First-principles data

[PBEsol] MnP-type PdGe (space group Pnma), (010) surface, 7.2 Å film: vacuum work function = 4.59 eV
[WC] Na2Zn3Te4 (space group P-43m): V/N = 29.6 Å³ per atom
[LAK] GaAl4As5 (space group Imm2), neutral Al interstitial, 30-atom cell, from the pure elements (remark: doubtful: it includes the strain energy of another functional's geometry): defect formation energy = 4.72 eV
[r2SCAN] ordered Sn0.5Si0.5O2 (space group Pc), N dopant on an O site (site 3 of 4), 12.5% N: theoretical largest gap near E_F = 1.981 eV, theoretical highest occupied to lowest unoccupied eigenvalue gap = 1.981 eV
[LDA] TiWC (space group P3m1), (11-20) surface, 4.5 Å film: N(E) within ~0.2 eV of E_F = 0.803 states/eV per atom
[PBE] ordered W0.5Mo0.5 (space group Cmmm), (010) surface, 4.5 Å film: mean NN distance = 2.592 Å, film thickness (nucleus to nucleus) = 2.054 Å, closest atom–atom distance = 2.588 Å
[LDA] CuBiOTe (space group P4/nmm), (100) surface, 8.1 Å film: E_vac − E_CBM = 4.03 eV
[PBEsol] CdZnS2 (space group R3m), (11-20) surface, 5.9 Å film: mean NN distance = 2.322 Å, film thickness (nucleus to nucleus) = 4.398 Å, closest atom–atom distance = 2.249 Å
[PBE] LiNbO3-type LiTaO3, (11-20) surface, 7.8 Å film: mean NN distance = 1.914 Å, film thickness (nucleus to nucleus) = 7.829 Å, closest atom–atom distance = 1.804 Å
[PW91] TaWSi4 (space group C2/m), (100) surface, 16.0 Å film (remark: doubtful: it includes the strain energy of another functional's geometry): surface energy = 2.18 J/m^2
[r2SCAN] ordered MgS0.375Se0.625 (space group R3m): lattice parameter a = 4.121 Å, c lattice constant = 80.88 Å
[PET-OMAD-S (machine-learned potential)] ordered As2Te0.5Se2.5, free-standing 2D crystal: alloy formation energy referenced to the corresponding As2Se3 and As2Te3 sheets = 5.455 meV per atom
[PBE] W3MoTe7Se (space group Pm), free-standing 2D crystal, 2 layers: theoretical energy gap = 0.00 eV
[PBE] niccolite (NiAs), (11-20) surface, 5.5 Å film: mean NN distance = 2.356 Å, film thickness (nucleus to nucleus) = 3.688 Å, closest atom–atom distance = 2.320 Å
[PBEsol] PtSeTe (space group P3m1), (11-20) surface, 3.9 Å film: VBM depth below vacuum = 4.41 eV
[HSE06@PBE] alpha-cristobalite SiO2, (001) surface, 8.5 Å film: VBM depth below vacuum = 9.29 eV; vs experiment: SiO2 (amorphous): ionisation energy 9.4 eV